Computed values

gas-phase abstraction Ti(CH3)2Cp2 + CH3 → Ti(CH2)(CH3)Cp2 + CH4 / ωB97X-D3(BJ) / Hirshfeld charge q(Ti) in the first product: 0.31 e / length of the newly formed C–H bond in the second product: 1.10 Å / BO_Mayer(C–H) of the new bond in product 2: 1.00 / net charge on C in the second product from Hirshfeld population analysis: -0.17 e